Computed values

antipolar o-ZrO2 (100) film (Pbca, freestanding, 6 cation layers thick), indexed on a 10.1 × 5.3 × 5.1 Å cell, at -3% biaxial strain, bare; r²SCAN+rVV10 (remark: this method missed its lab check); percent change in the distance between cation planes 1 and 2 with respect to the bulk (counting inward from each surface and averaging the two): 10.2 %; percent change in the distance between cation planes 2 and 3 with respect to the bulk (counting inward from each surface and averaging the two): 0.0 %; percent change in the distance between cation planes 3 and 4 with respect to the bulk (counting inward from each surface and averaging the two): 0.2 %
a free-standing (001) film of 6 cation layers cut from polar orthorhombic (Pca21) HfO2, polar axis c, with 2 H2O taken up on each face and 1 × (H⁺ taken off on the positive face and H⁺ added on the negative face) per 26 Å² cell; r²SCAN+rVV10 (remark: not checked against measurements); relative change in interlayer spacing from the bulk value for cation layers 1 and 2 (layer 1 at the positive face of the polarisation): -0.2 %; relative change in interlayer spacing from the bulk value for cation layers 2 and 3 (layer 1 at the positive face of the polarisation): -0.5 %; relative change in interlayer spacing from the bulk value for cation layers 3 and 4 (layer 1 at the positive face of the polarisation): -0.2 %; relative change in interlayer spacing from the bulk value for cation layers 4 and 5 (layer 1 at the positive face of the polarisation): 0.1 %; relative change in interlayer spacing from the bulk value for cation layers 5 and 6 (layer 1 at the positive face of the polarisation): -0.5 %